First-principles data

* Ca₂SiO₄ (space group Pbam): DFT (r2SCAN) (remark: doubtful: two programs disagree under PBEsol) minimum optical phonon frequency ω_min at the Γ point (imaginary modes negative) -208.9 1/cm
* Mg2Pb4TeSSe4 (space group C2/m): HISS calculated bandgap energy 1.1 eV
* YMn₂Sn₂ (space group I4/mmm): BEEF-vdW (remark: not the ground state) volume 22 Å³ per atom
* Ba₂TiSnO₆ (space group Fm-3m): MACE-MPA-0 (machine-learned potential) (remark: without LO-TO splitting) maximum zone-center phonon frequency (no LO-TO splitting) 710 1/cm
* ordered HgSe₀.₆₂₅Te₀.₃₇₅ (space group P3m1): PET-OMAD-S (machine-learned potential) (remark: without LO-TO splitting) maximum zone-center phonon frequency (no LO-TO splitting) 172 1/cm
* Y₃Sb₂Se (space group P-3m1): DFT (r2SCAN) intrinsic resistivity at 300 K 29 μΩ cm
* wurtzite SiGe (space group P63mc): WC volume 21 Å³ per atom
* ordered SrPb₂Sb₁.₅As₀.₅ (space group Cm): DFT-PBEsol first-shell ⟨d⟩ at the Pb site 3.225 Å
* K₂NaH₂F (space group Cm): DFT (r2SCAN) average ε∞ 2.423, long-wavelength refractive index n∞ averaged over polarisation directions 1.557
* SiS₂ (space group Cc): DFT-PBEsol average S-site bond length (2 nearest neighbors) 2.143 Å
* Sc₃Zr₃Ru₃CuPt₂ (space group Imm2): DFT (LDA) (remark: doubtful: it includes the strain energy of another functional's geometry) mixing energy relative to ScZrRuPt and ScZrRuCu in the F-43m structure -13.04 meV atom⁻¹
* Cd₄SnS₅ (space group Imm2): MACE-MPA-0+D3(BJ) (machine-learned potential) formation energy -0.6 eV/atom
* NbZrCN (space group Pmm2): DFT (r2SCAN) formation energy -1.2 eV/atom
* MnP-type PdSi (space group Pnma), -3.6% biaxial strain in the (100) plane, other dimensions held: r2SCAN-L density of states within about 0.2 eV of the Fermi energy 0.273 states/eV per atom, ΔE vs. the undeformed cell 46.51 meV atom⁻¹, mean in-plane stress σ∥ (positive = tensile) -14.86 GPa
* rhombohedral S: DFT (LDA) calculated minimum direct band gap 1.822 eV
* LiCdSb (space group P63mc): DFT (r2SCAN) formation energy -0.4 eV/atom
* ScSbFe₂O₆ (space group R3), at the lattice parameters of ScSbNi₂O₆: optB86b-vdW density of states within about 0.2 eV of the Fermi energy 0.632 states/eV per atom, spin polarization ratio near the Fermi energy -100 %, max. atomic spin moment ms 3.581 Bohr magnetons
* IrRhZnAl (space group F-43m): optB88-vdW volume 14 Å³ per atom
* ZrTiAu (space group Imma): hybrid DFT (HSE06) calculated bandgap energy 0.0 eV
* In3GaB2P6 (space group P3m1): PET-OMat-S+D3(BJ) (machine-learned potential) Hill shear modulus 35.37 GPa, Young's modulus E in the Hill approximation 93.21 GPa, elastic stiffness c11 122.4 GPa, elastic stiffness c12 56.78 GPa, elastic stiffness c13 56.08 GPa, elastic stiffness c33 201.1 GPa
* Mg₂ScZrAu₂Ag₂ (space group P-4m2): PET-OMat-S (machine-learned potential) formation energy -0.5 eV/atom
* HfZr₂Pt₃Sn₃ (space group Amm2): BEEF-vdW calculated bandgap energy 0.0 eV
* BaSnS₂ (space group P2₁/m): PET-OMAD-S (machine-learned potential) (remark: without LO-TO splitting) maximum zone-center phonon frequency (no LO-TO splitting) 236 1/cm
* Ca₂Rh₃Cu (space group R-3m): PET-OMat-S (machine-learned potential) Hill shear modulus 46.72 GPa, Young's modulus E in the Hill approximation 122.4 GPa, elastic stiffness c11 188.0 GPa, elastic stiffness c12 93.97 GPa, elastic stiffness c13 59.71 GPa, elastic stiffness c33 170.1 GPa